Computed values

Cl added to a threefold-coordinated C atom (bonded to three Si) near the interface of SiO2 with the polar surfaces of 4H-SiC, 0.9 Å from the SiO2/4H-SiC(000-1) C-face interface (interface 2), on the 4H-SiC side by hybrid DFT (HSE06) (remark: one site in one model; shallow levels aren't counted; a lower structure may be missing) => stable charge state across the 4H-SiC band gap 0.00 e